## SiGe$_5$N$_8$ in Pm
DFT (PBEsol) results
alloy formation enthalpy from the P63/m parent compounds Si$_3$N$_4$ and Ge$_3$N$_4$: 9.197 meV per atom

## Si$_3$Ge$_3$N$_8$ in Pm
DFT (PBEsol) results
alloy formation enthalpy from the P63/m parent compounds Si$_3$N$_4$ and Ge$_3$N$_4$: 12.33 meV per atom